Calculated properties

With HSE06, we obtain for a N_i^× center in MgBa2SbO6 (space group Fm-3m, No. 225) (30-atom cell, chemical potentials of the pure elements) (remark: doubtful: it includes the strain energy of another functional's geometry) an E_form of -1.43 eV.
Calculations on a neutral Al interstitial in InAl4Sb5 (space group I-4m2) (30-atom cell, from the pure elements) with r²SCAN yield an E_form of 2.57 eV.
With r²SCAN, we obtain for a V_Ni^× center in AuNiBa2As2 (space group P-6m2, No. 187) (24-atom cell, chemical potentials of the pure elements) an E_form of -0.43 eV.
Calculations on a V_Zr^× center in ordered Zr0.5Ti1.5CS (space group P3m1, No. 156) (32-atom cell, chemical potentials of the pure elements) with r²SCAN yield an E_form of 4.42 eV.
Calculations on a neutral W-on-Mo antisite in a sheet of WMo2O8 (33-atom cell, from the pure elements) with optPBE-vdW (remark: doubtful: it includes the strain energy of another functional's geometry) yield an E_form of -0.14 eV.
Calculations on a Ge_C^× center in Ge5Si2C (space group Cmm2, No. 35) (32-atom cell, chemical potentials of the pure elements) with HSE06 (remark: doubtful: it includes the strain energy of another functional's geometry) yield an E_form of -2.28 eV.
With PBEsol, we obtain for a Nb_Hf^× center (11-fold site) in Sn2NbHf6 (space group P31m, No. 157) (27-atom cell, chemical potentials of the pure elements) an E_form of 0.69 eV.
With SCAN+rVV10, we obtain for a V_O^× center (next to 1 Al) in ordered MgIn0.5Al1.5O4 (space group C2/m, No. 12) (28-atom cell, chemical potentials of the pure elements) (remark: doubtful: it includes the strain energy of another functional's geometry) an E_form of 5.78 eV.
Calculations on a Li_i^× center in PtPbNi2O6 (space group R3, No. 146) (40-atom cell, chemical potentials of the pure elements) with LDA (remark: doubtful: it includes the strain energy of another functional's geometry) yield an E_form of -2.66 eV.
With MACE-MPA-0 (machine-learned potential), we obtain for a neutral Ga vacancy in Sr3GaO (space group Pm-3m) (40-atom cell, from the pure elements) an E_form of 1.33 eV.
Calculations on a V_Ba^× center (site 1 of 2) in Fe2YBa3O9 (space group P-3m1, No. 164) (30-atom cell, chemical potentials of the pure elements) with HSE06 (remark: doubtful: it includes the strain energy of another functional's geometry) yield an E_form of 9.48 eV.
Calculations on a V_Sc^× center (site 1 of 3) in ordered YSc1.5In0.5N3 (space group Pmm2, No. 25) (24-atom cell, chemical potentials of the pure elements) with SevenNet-l3i5 (machine-learned potential) yield an E_form of 8.46 eV.
Calculations on a V_Al^× center in L21 AlNi2Hf (32-atom cell, chemical potentials of the pure elements) with LDA yield an E_form of 3.36 eV.
With PET-OMat-S (machine-learned potential), we obtain for a H_i^× center in HgCu2O4 (space group I41/amd, No. 141) (28-atom cell, chemical potentials of the pure elements) an E_form of -1.22 eV.
Calculations on a P_Si^× center in Nb5Si2P (space group Fmmm, No. 69) (32-atom cell, chemical potentials of the pure elements) with PBEsol yield an E_form of -0.50 eV.
Calculations on a neutral Te vacancy in ZrNbSe2Te2 (space group P2/m) (24-atom cell, from the pure elements) with rVV10 yield an E_form of 2.02 eV.
Calculations on an Ir_In^× center in InIrHf (space group P-62m, No. 189) (27-atom cell, chemical potentials of the pure elements) with HSE06 (remark: doubtful: it includes the strain energy of another functional's geometry) yield an E_form of 1.13 eV.
With r²SCAN, we obtain for a Ga_V^× center in Ga2Mo3VC2 (space group P3m1, No. 156) (32-atom cell, chemical potentials of the pure elements) an E_form of 2.85 eV.
With rev-vdW-DF2, we obtain for a Mg_Al^× center in AlInMg (space group I4mm, No. 107) (27-atom cell, chemical potentials of the pure elements) (remark: doubtful: it includes the strain energy of another functional's geometry) an E_form of -0.27 eV.
With revTPSS, we obtain for a V_C^× center (next to 3 Mo and 3 W) in ordered W0.75Mo0.25C (space group P-6m2, No. 187) (32-atom cell, chemical potentials of the pure elements) (remark: doubtful: it includes the strain energy of another functional's geometry) an E_form of 2.85 eV.
Calculations on a V_Ru^× center in RuNb2Si2 (space group C2/m, No. 12) (30-atom cell, chemical potentials of the pure elements) with r²SCAN yield an E_form of 3.46 eV.
With HSE06, we obtain for a V_Sc^× center in IrRuTaSc (space group F-43m, No. 216) (32-atom cell, chemical potentials of the pure elements) (remark: doubtful: it includes the strain energy of another functional's geometry) an E_form of 2.05 eV.
Calculations on a V_C^× center in ordered Si3.5Ge2.5C (space group C2, No. 5) (56-atom cell, chemical potentials of the pure elements) with r2SCAN+SOC (remark: doubtful: it includes the strain energy of another functional's geometry) yield an E_form of 2.32 eV.
Calculations on a neutral Se vacancy (site 3 of 3) in La6PtSe5 (space group C2/m) (36-atom cell, from the pure elements) with GAM (remark: doubtful: it includes the strain energy of another functional's geometry) yield an E_form of 3.80 eV.